rVV10 predicts that C6H4S4 (P21/c, no. 14) (P = 6 GPa) (remark: without LO-TO splitting) has a top zone-centre optical mode of 3181 cm^-1.